| crystal | symmetry | theory | result | expt. |
|---|---|---|---|---|
| Na2CdGe | F-43m | PBE | density 4.320 g/cm³; mean distance to the nearest neighbour 3.067 Å; lattice constant a 7.082 Å; mean distance from the Ge site to its 8 nearest neighbours 3.067 Å | - |
| CuBiSe2 | R3m, no. 160 | PBE | density 6.465 g/cm³; mean distance to the nearest neighbour 2.574 Å; lattice constant a 4.208 Å; lattice constant c 21.63 Å; mean distance from the Bi site to its 4 nearest neighbours 2.884 Å | - |
| kesterite-type copper manganese tin sulfide | - | PBE | density 4.286 g/cm³; mean distance to the nearest neighbour 2.354 Å; lattice constant a 5.488 Å; lattice constant c 11.04 Å; mean distance from the Mn site to its 4 nearest neighbours 2.400 Å | Cu2MnSnS4 (tetragonal, I-42m): density = 4.343 g/cm³ (X-ray density) |
| NdIrGe3 | I4mm, no. 107 | PBEsol | density 9.622 g/cm³; mean distance to the nearest neighbour 2.561 Å; lattice constant a 4.368 Å; lattice constant c 10.03 Å; mean distance from the Nd site to its 17 nearest neighbours 3.334 Å | - |